DFT results

When the reaction CF3C2H4SH → C3H4F3S* + H* (by S-H scission, opening one of the surface's Si-O bonds) on a-SiO2 (4.1 OH/nm²) (10 Pa gas pressure, 1.45 nm² cell) is calculated with transition-state theory on optB88-vdW//r²SCAN+rVV10 (remark: r2SCAN+rVV10 missed its lab check on sticking probabilities; a lower path may exist; one patch of a glass that a learned potential made; the slab has a lower form; with estimated vibrations), the log10[k(250 °C)/s⁻¹] for the adsorbed precursor state reacting is -2.8.